First-principles data

We ran HSE06 on BaSrLuBiO6 (Pc) and found that its calculated smallest direct band-gap energy Eg,dir is 3.73 eV. When rock-salt thorium(IV) carbide is calculated with the RPA on formation and cohesion (on r2SCAN's orbitals), the ΔEf^RPA is -0.39 eV per atom. In experiments on ThC (Fm-3m), the formation enthalpy is -125.6 kJ/mol (298 K). We ran HSE06 (on a learned potential's structures, which DFT didn't relax again where its forces were small, with any size correction from that potential's own relaxations, and in HSE06's lattice) on orthorhombic Ca2HfO4 (Pbam, orthorhombic) (ion: Li, by: interstitial, directions: 1) and found that its HSE06 diffusion barrier for interstitial lithium along the most favourable path is 1.076 eV. When triclinic Na4Bi2O5 (P-1, triclinic) is calculated with HSE06, the ΔHf is -1.4 eV per atom.